First-principles data

We ran one-shot HSE06 on r2SCAN+rVV10 orbitals and geometries on a substrate-free HfO2 film 6 cation layers thick, cut parallel to the (001) plane of the monoclinic P21/c crystal (bare 2×1 supercell of 53 Å² with 2 Sc substituting for Hf and 1 O vacancy, dopants in cation layer 2 from the surface) (remark: not checked against measurements) and found that its Sc incorporation energy from bixbyite Sc2O3 with monoclinic HfO2 formed is 0.654 eV per Sc.